## α-cristobalite SiO2(101) surface with 4.9 single silanol groups per nm², O atom (in C4H11HfO3; bonded to C and Hf; one of 2 alike) of the adsorbed product of the step O-Hf(OEt)3* + H2O → O-Hf(OH)(OEt)2* + EtOH (earlier: Hf(OEt)4 monomer binds at O-H and loses OEt as EtOH), surface coverage 0.61 nm⁻²
PBEsol ΔSCF on r²SCAN+rVV10 geometries results
remark: its lab check passed, but had no case like this; the product may have lower forms
O 1s core-electron binding energy (CEBE) from the adsorbate-free substrate's vacuum level on a scale anchored to one measured line: 537.13 eV
EB(O 1s) − EB(substrate O 1s): -0.81 eV

## amorphous Al2O3 with 7.2 OH per nm², surface O atom (bonded to H and Al, and to Si of the adsorbate; 0.2 Å below the adsorbate-free surface's top heavy atom) beside intact adsorbed SiF2, coverage 0.90 per nm²
PBEsol ΔSCF on r²SCAN+rVV10 geometries results
remark: its lab check passed, but had no case like this; one small patch, and a learned potential made the glass; the surface is metastable, as it has a lower form; a bond of the surface opens
O 1s core-electron binding energy (CEBE) from the adsorbate-free substrate's vacuum level on a scale anchored to one measured line: 538.33 eV
EB(O 1s) − EB(substrate O 1s): 2.29 eV

## HfO2 (amorphous, 6.7 surface F per nm²), surface O atom (bonded to Hf, and to Mo of the adsorbate; 2.2 Å below the adsorbate-free surface's top heavy atom) beside reacted MoO2Cl2 (split into ClMoO2 (on Hf and O) and Cl (on Hf)), surface coverage 0.84 nm⁻²
PBEsol ΔSCF on r²SCAN+rVV10 geometries results
remark: its lab check passed, but had no case like this; one small patch, and a learned potential made the glass; the surface is metastable, as it has a lower form; other products may be lower
O 1s core-electron binding energy (CEBE) from the adsorbate-free substrate's vacuum level on a scale anchored to one measured line: 537.22 eV
EB(O 1s) − EB(substrate O 1s): 1.44 eV

## OH/H-terminated Si(100)-(2×1) (one of each per dimer, all OH on the same side of the dimer row), surface O atom (bonded to H, and to Si of the adsorbate; donating an H bond to O; 1.8 Å above the adsorbate-free surface's top heavy atom) beside reacted SiHCl3 (split into Cl2H2OSi (with OH from the slab, with no bond to the surface) and Cl (on Si)), surface coverage 0.85 nm⁻²
HSE06 ΔSCF on r²SCAN+rVV10 geometries results
remark: its lab check passed, but had no case like this; other products may be lower
O 1s core-electron binding energy (CEBE) from the adsorbate-free substrate's vacuum level on a scale anchored to one measured line: 536.77 eV